transition-state theory on r2SCAN+rVV10 gives tricarbonyl(trimethylenemethane)ruthenium adsorbed on a full inhibitor layer of methanesulfonic acid (bound by MeSO3H + OH* → CH3SO3* + H2O; 3.4 per nm²) on amorphous SiO2 with 4.1 OH per nm² (1.45 nm² cell) (remark: not checked against measurements; one patch of a glass that a learned potential made; the slab has a lower form; with estimated vibrations) an Arrhenius activation energy of molecular desorption at 250 °C of 0.56 eV, a log10 of the pre-exponential factor for molecular desorption in s⁻¹ at 250 °C of 17.6, a log10 k_des (k_des in s⁻¹) for desorption of the intact molecule at 150 °C of 10.9, a log10 k_des (k_des in s⁻¹) for desorption of the intact molecule at 250 °C of 12.2 and a log10 k_des (k_des in s⁻¹) for desorption of the intact molecule at 350 °C of 13.0.
transition-state theory on optB88-vdW//r2SCAN+rVV10 gives MoF6 adsorbed on TiN(111) capped by 1 ML O in the next-layer N positions, with one in three O bearing H (supercell area of 0.93 nm²) (remark: not checked against measurements; includes a rearrangement of the surface) an Arrhenius activation energy of molecular desorption at 250 °C of 1.76 eV, a log10 k_des (k_des in s⁻¹) for desorption of the intact molecule at 150 °C of -4.6, a log10 k_des (k_des in s⁻¹) for desorption of the intact molecule at 250 °C of -0.5, a log10 k_des (k_des in s⁻¹) for desorption of the intact molecule at 350 °C of 2.2 and a log10 k_des (k_des in s⁻¹) for desorption of the intact molecule at 450 °C of 4.1.
transition-state theory on HSE06-D3(BJ)//r2SCAN+rVV10 predicts that MoO2Cl2 adsorbed on a full inhibitor layer of 1,2,4-triazole (bound by triazole + NH2* → C2H2N3* + NH3; 3.4 per nm²) on amorphous Si3N4 with 4.3 NH2 and 4.3 NH per nm² (1.16 nm² cell) (remark: not checked against measurements; one patch of a glass that a learned potential made; the slab has a lower form; with estimated vibrations) has an Arrhenius activation energy of molecular desorption at 400 °C of 1.32 eV, a log10 k_des (k_des in s⁻¹) for desorption of the intact molecule at 250 °C of 5.0, a log10 k_des (k_des in s⁻¹) for desorption of the intact molecule at 400 °C of 7.9 and a log10 k_des (k_des in s⁻¹) for desorption of the intact molecule at 550 °C of 9.6.
transition-state theory on optB88-vdW//r2SCAN+rVV10 gives MoO2Cl2 adsorbed on a full inhibitor layer of acetic acid (bound by AcOH → C2H3O2* + ½ H2; 7.4 per nm²) on bare tungsten(110) (supercell area of 1.48 nm²) (remark: not checked against measurements; the adsorbed precursor is ionized, so this holds only at about one per cell; with estimated vibrations) an Arrhenius activation energy of molecular desorption at 400 °C of 0.72 eV, a log10 k_des (k_des in s⁻¹) for desorption of the intact molecule at 250 °C of 9.4, a log10 k_des (k_des in s⁻¹) for desorption of the intact molecule at 400 °C of 11.0 and a log10 k_des (k_des in s⁻¹) for desorption of the intact molecule at 550 °C of 12.0.
transition-state theory on r2SCAN+rVV10 gives RuO4 adsorbed on a full inhibitor layer of pivalic acid (bound by tBuCOOH → C5H9O2* + ½ H2; 3.8 per nm²) on bare ruthenium(0001) (supercell area of 1.57 nm²) (remark: not checked against measurements; the inhibitors move aside, over an unknown barrier; with estimated vibrations) an Arrhenius activation energy of molecular desorption at 250 °C of 4.77 eV, a log10 of the pre-exponential factor for molecular desorption in s⁻¹ at 250 °C of 17.7, a log10 k_des (k_des in s⁻¹) for desorption of the intact molecule at 150 °C of -39.1, a log10 k_des (k_des in s⁻¹) for desorption of the intact molecule at 250 °C of -28.2 and a log10 k_des (k_des in s⁻¹) for desorption of the intact molecule at 350 °C of -20.9.
transition-state theory on r2SCAN+rVV10 gives Mo(CO)6 adsorbed on a full inhibitor layer of ethanol (bound by EtOH + OH* → C2H5O* + H2O; 5.4 per nm²), less one molecule per cell, on amorphous Al2O3 with 7.2 OH per nm² (1.11 nm² cell) (remark: not checked against measurements; one patch of a glass that a learned potential made; the slab has a lower form; with estimated vibrations) an Arrhenius activation energy of molecular desorption at 250 °C of 0.64 eV, a log10 of the pre-exponential factor for molecular desorption in s⁻¹ at 250 °C of 17.2, a log10 k_des (k_des in s⁻¹) for desorption of the intact molecule at 150 °C of 9.6, a log10 k_des (k_des in s⁻¹) for desorption of the intact molecule at 250 °C of 11.1 and a log10 k_des (k_des in s⁻¹) for desorption of the intact molecule at 350 °C of 12.0.
transition-state theory on ωB97M-V//r2SCAN+rVV10 gives (cyclopentadienyl)tris(dimethylamido)hafnium adsorbed on a full inhibitor layer of butanethiol (bound by BuSH + OH* → C4H9S* + H2O; 3.3 per nm²) on amorphous HfO2 surface with an OH density of 6.7 nm⁻² (supercell area of 1.19 nm²) (remark: not checked against measurements; one patch of a glass that a learned potential made; with estimated vibrations) an Arrhenius activation energy of molecular desorption at 250 °C of 0.89 eV, a log10 k_des (k_des in s⁻¹) for desorption of the intact molecule at 150 °C of 8.4, a log10 k_des (k_des in s⁻¹) for desorption of the intact molecule at 250 °C of 10.5 and a log10 k_des (k_des in s⁻¹) for desorption of the intact molecule at 350 °C of 11.9.